First-principles data

The reaction [C5H12O2Si]H* + RuO4 → [C5H12O2Si]ORuO2(OH)* at a full inhibitor layer of trimethoxy(propyl)silane (bound by Si(nPr)(OMe)3 + H* → SiC5H13O2* + CH4O; 2.8 per nm²) on amorphous SiO₂ film surface with an areal OH density of 4.1/nm² (1.45 nm² surface unit cell, gas-phase pressure of 10 Pa) was studied in transition-state theory on r2SCAN+rVV10 (remark: not checked against measurements; an unconfirmed saddle; one patch of a glass that a learned potential made; the product can fall back, so it assumes a further step that takes 1 s; the slab has a lower form; with estimated vibrations), where its log10 of the net turnover frequency in s⁻¹ at 150 °C, neglecting competing reactions equals -3.9, its log10 of the net turnover frequency in s⁻¹ at 250 °C, neglecting competing reactions equals -3.0 and its log10 of the net turnover frequency in s⁻¹ at 350 °C, neglecting competing reactions equals -3.3.